First-principles data

1. Ag-for-Ta substitution in amorphous Ta50C25N25, site average: RPBE on r²SCAN geometries (remark: not checked against measurements; a learned potential made the glass) substitution energy (against bulk Ag and bulk Ta) 2.75 eV
2. Cu-for-Ti substitution in amorphous Ti47N33O20, site average: RPBE on r²SCAN geometries (remark: not checked against measurements; a learned potential made the glass) substitution energy (against bulk Cu and bulk Ti) 3.13 eV
3. Ti-for-Ta substitution in amorphous Ta36Si14N50, site average: r2SCAN meta-GGA (remark: not checked against measurements; a learned potential made the glass; only 1 site gave a value) substitution energy (against bulk Ti and bulk Ta) -1.29 eV
4. Ti in place of one Mo atom 2.4 Å below the Si-terminated hexagonal MoSi2(10-11) surface: r²SCAN+rVV10 on rescaled rev-vdW-DF2 geometries (remark: the same calculation in rev-vdW-DF2 missed its lab check on pure metals) substitution energy (Ti taken from solid Ti, Mo returned to solid Mo) -0.08 eV, segregation energy (from the like site 4.6 Å deep, negative if this site is favored) 0.19 eV
5. Hf in place of one Rh atom 1.8 Å below the Rh(100) surface: r²SCAN+rVV10 on rescaled rev-vdW-DF2 geometries (remark: the same calculation in rev-vdW-DF2 missed its lab check on pure metals) substitution energy (Hf taken from solid Hf, Rh returned to solid Rh) -2.93 eV, segregation energy (from the like site 3.7 Å deep, negative if this site is favored) -0.51 eV
6. Rh-for-Cu substitution in amorphous Cu50Zr50, site average: PBEsol on r²SCAN geometries (remark: not checked against measurements; a learned potential made the glass) substitution energy (against bulk Rh and bulk Cu) -1.12 eV
7. C_Rh substitutional defect 0.8 Å beneath the Si-terminated MnP-type RhSi(011) surface, lattice constants ordered b < a < c, carbon displaced from the site upon relaxation: r²SCAN+rVV10 on rescaled rev-vdW-DF2 geometries (remark: the same calculation in rev-vdW-DF2 missed its lab check on pure metals) substitution energy (C taken from gaseous CH4 minus 2 H2, Rh returned to solid Rh) 5.26 eV
8. Ru in place of one Ni atom 3.4 Å below the ferromagnetic Ni(100) surface: r²SCAN+rVV10 on rescaled rev-vdW-DF2 geometries (remark: the same calculation in rev-vdW-DF2 missed its lab check on pure metals) substitution energy (Ru taken from solid Ru, Ni returned to ferromagnetic solid Ni) 0.51 eV, segregation energy (from the like site 5.2 Å deep, negative if this site is favored) 0.09 eV
9. single Pt-for-Ir substitution 4.4 Å under the mixed Al–Ir termination of IrAl(110): BEEF-vdW on rescaled rev-vdW-DF2 geometries (remark: the same calculation in rev-vdW-DF2 missed its lab check on pure metals) substitution energy (Pt taken from solid Pt, Ir returned to solid Ir) 0.26 eV
10. single Ti-for-Si substitution 1.6 Å under the mixed Ni–Si termination of NiSi(010), indices refer to a cell with b < a < c: rev-vdW-DF2 (remark: this method missed its lab check on pure metals) substitution energy (Ti taken from solid Ti, Si returned to solid Si) 0.35 eV, segregation energy (from the like site 5.0 Å deep, negative if this site is favored) -0.39 eV
11. Ge in place of one Sc atom 4.8 Å below the Sc-terminated ScSi(010) surface, axes c < a < b: RPBE on rescaled rev-vdW-DF2 geometries (remark: the same calculation in rev-vdW-DF2 missed its lab check on pure metals; run without spin, though it may be magnetic) substitution energy (Ge taken from solid Ge, Sc returned to solid Sc) 3.03 eV
12. substitutional Br on one Al site 4.0 Å below the Al-terminated Al3Ti(110) surface: BEEF-vdW on rescaled rev-vdW-DF2 geometries (remark: the same calculation in rev-vdW-DF2 missed its lab check on pure metals) substitution energy (Br taken from gaseous HBr minus ½ H2, Al returned to solid Al) 2.14 eV
13. Sb_Ru defect 4.2 Å beneath the CsCl-type RuSi(110) surface with mixed Ru/Si termination: r²SCAN+rVV10 on rescaled rev-vdW-DF2 geometries (remark: the same calculation in rev-vdW-DF2 missed its lab check on pure metals) substitution energy (Sb taken from gaseous SbH3 minus 3/2 H2, Ru returned to solid Ru) 4.84 eV
14. P in place of one Co atom 1.9 Å below the ferromagnetic Co(0001) surface: BEEF-vdW on rescaled rev-vdW-DF2 geometries (remark: the same calculation in rev-vdW-DF2 missed its lab check on pure metals) substitution energy (P taken from gaseous PH3 minus 3/2 H2, Co returned to ferromagnetic solid Co) -0.43 eV, segregation energy (from the like site 4.0 Å deep, negative if this site is favored) 0.19 eV
15. Br substituting for one Al atom in the top layer of Al/Ni-terminated NiAl(110), Br displaced from the lattice site after relaxation: rev-vdW-DF2 (remark: this method missed its lab check on pure metals; metastable, as the impurity lies lower away from the site) substitution energy (Br taken from gaseous HBr minus ½ H2, Al returned to solid Al) 0.80 eV, segregation energy (from the like site 4.2 Å deep, negative if this site is favored) -3.37 eV
16. Cl in place of one N atom 2.1 Å below the TiN(100) surface: r²SCAN+rVV10 on rescaled rev-vdW-DF2 geometries (remark: the same calculation in rev-vdW-DF2 missed its lab check on pure metals) substitution energy (Cl taken from gaseous HCl minus ½ H2, N returned to gaseous NH3 minus 3/2 H2) 5.24 eV, segregation energy (from the like site 4.3 Å deep, negative if this site is favored) 0.56 eV